YF3(010), top Y atom (originally bonded to 8 F) carrying 1 py (py = pyridine), 1.66 nm² cell | r2SCAN+rVV10 | atomic charge of Y from Bader analysis: 2.41 e | total Bader charge on the ligands: 0.08 e | outward movement of the Y atom: 0.15 Å | minimum Y-surface bond length: 2.26 Å | number of remaining Y–surface bonds: 8